crystal & system & functional & result \\
\hline
w-aluminium nitride & Zn_{Al} center, charge +1, spin 1, about Cs symmetry, nucleus: Al with 4 N at 1.87 to 1.90 Å, 1.9 Å from the atom with the most spin, mean of 2 alike & HSE & quadrupole coupling constant CQ(²⁷Al) 3.92 MHz; asymmetry of the EFG tensor 0.75; atomic spin population (Voronoi partitioning) -0.002 electrons; net s-electron spin within the atom's projector augmented-wave sphere -0.003 electrons; p-orbital spin population in the atom's PAW sphere -0.004 electrons; atomic d spin population ρd (PAW sphere) 0.004 electrons \\
corundum (aluminium oxide) & C_{Al}-C_{Al}, charge +3, spin 1/2, about C1 symmetry, nucleus: Al with 5 O at 1.82 to 1.99 Å, 1.99 Å from the atom with the most spin & PBEsol on HSE06 geometries & quadrupole coupling constant CQ(²⁷Al) 7.71 MHz; atomic spin population (Voronoi partitioning) -0.004 electrons \\